Computed values

compound, symmetry, case, method, remark, result
tetragonal MoSi₂, I4/mmm, "C11b crystal, pulled along [100], hydrostatic confining pressure held at 8 GPa, other stresses relaxed, stress and strain exclude the hydrostatic preload", r2SCAN, not checked against measurements; approximate; only a few wavevectors were tested, true stress at the first instability (by a soft phonon) 42.6 GPa; engineering tensile strain at the first instability 14.7 %
cubic Ta, Im3̄m, "shear plane (112), shear direction [1̄1̄1], constant isotropic confining pressure 8 GPa, all other stresses relaxed, stress and strain zeroed after pressurization", r2SCAN, not checked against measurements; approximate; only a few wavevectors were tested, true stress at the first instability (by a soft phonon) 6.80 GPa; engineering shear strain at the first instability 16.0 %
CoSi2, Fm-3m, "fluorite-type structure, in uniaxial strain normal to (100), lateral lattice held", r2SCAN, "not checked against measurements; run without spin, though a magnetic state lies lower at the highest stress; approximate; only a few wavevectors were tested", true stress at the first instability (by a soft phonon) 31.1 GPa; engineering tensile strain at the first instability 25.2 %
Ir, Fm-3m, "in shear on (110) along [001], other stresses relaxed", r2SCAN, not checked against measurements; approximate; only a few wavevectors were tested, true stress at the first instability (by a soft phonon) 27.7 GPa; engineering shear strain at the first instability 10.8 %
cubic Rh, Fm3̄m, under hydrostatic tension, r2SCAN, "not checked against measurements; run without spin, though a magnetic state lies lower at the highest stress; approximate; only a few wavevectors were tested", true stress at the first instability (by a soft phonon) 36.3 GPa; engineering mean linear strain at the first instability 8.8 %
RuAl, Pm-3m, "in biaxial tension in (111), equal strains in the plane, free along its normal", r2SCAN, "not checked against measurements; run without spin, though a magnetic state lies lower at the highest stress; approximate; only a few wavevectors were tested", true stress at the first instability (by a soft phonon) 27.8 GPa; engineering biaxial strain at the first instability 8.6 %
cubic Al, Fm3̄m, "pulled along [100] under a steady isostatic pressure of 8 GPa, otherwise free to deform, stress and strain zeroed after pressurization", r2SCAN, not checked against measurements; approximate; only a few wavevectors were tested, true stress at the first instability (by a soft phonon) 17.2 GPa; engineering tensile strain at the first instability 17.1 %